DFT results

mercury titanate (HgTiO₃) (R3c, no. 161) was studied in DFT-r2SCAN, where its density equals 8.54 g cm⁻³, its energy above the convex hull of competing phases equals 70 meV atom⁻¹ and its cohesive energy equals 4.82 eV/atom.
Hf₅Zr₄B₂C₈ (R3̄m, no. 166) was studied in DFT-r2SCAN, where its heat of formation equals -1.04 eV/atom.